Computed values

Formula & Symmetry & Case & Theory & Remark & Surface energy [J/m²] \\
\hline
Ca1 H4 Pt1 & Immm, #71 & (001) surface plane, film 10.2 angstroms in thickness & PET-OMat-S+D3(BJ) (machine-learned potential) & - & 0.5 \\
cesium calcium bromide(100) & Cmcm, no. 63 & d$_{slab}$ = 6.4 Å & HSE06 hybrid DFT & - & 0.3 \\
Ir-Al compound IrAl$_3$ & P4$_2$/mnm, no. 136 & (100) facet, d$_{slab}$ = 9.8 Å & MACE-MPA-0 (machine-learned potential) & - & 1.8 \\
Au-Ag compound AuAg$_8$ & I4/mmm, no. 139 & (110) facet, d$_{slab}$ = 12.2 Å & HSE06 hybrid DFT & doubtful: it includes the strain energy of another functional's geometry & 0.9 \\
Ti-Fe-Pt compound Ti$_2$Fe$_3$Pt$_4$ & C2/m, no. 12 & (001) facet, d$_{slab}$ = 23.0 Å & MACE-MPA-0 (machine-learned potential) & - & 2.3 \\
Zn-Al compound ZnAl & P4/nmm, no. 129 & (100) facet, d$_{slab}$ = 4.2 Å & r2SCAN meta-GGA & - & 1.1 \\
VRuNiGa & I-4m2 & (100) surface, 5.7 Å film & HSE06 hybrid DFT & doubtful: it includes the strain energy of another functional's geometry & 2.7 \\
Ca$_4$Al$_2$N (calcium aluminum nitride) & I4$_1$/amd, no. 141 & (110) facet, d$_{slab}$ = 8.5 Å & TM & doubtful: it includes the strain energy of another functional's geometry & 1.1 \\
Sc$_2$MnNiO$_6$ (scandium manganese nickel oxide) & P2$_1$/c, no. 14 & (010) facet, d$_{slab}$ = 8.0 Å & DFT (PBEsol) & not the ground state & 1.6 \\
Sc5Sb4S & I4/mmm & (110) surface, 5.7 Å film & PET-MAD-S 1.6 (machine-learned potential) & - & 0.5 \\
CdHg$_4$ZnS$_6$ (cadmium mercury zinc sulfide) & Cm, no. 8 & (010) facet, d$_{slab}$ = 12.2 Å & DFT-LDA & doubtful: it includes the strain energy of another functional's geometry & 0.4 \\
KNaCdSnS$_4$(100) & I-4, no. 82 & d$_{slab}$ = 7.0 Å & r2SCAN meta-GGA & - & 0.3 \\